Calculated properties

## wurtzite AlN (P63mc), C on N's site next to Ti on Al's site, charge -1, spin 1/2, about Cs symmetry, nucleus: Al with 4 N at 1.87 to 1.90 Å, 3.03 Å from the atom with the most spin, mean of 2 alike
r2SCAN on HSE06 geometries results
quadrupole coupling eQVzz/h of ²⁷Al: 1.36 MHz
net spin on the atom (in its Voronoi cell): 0.005 electrons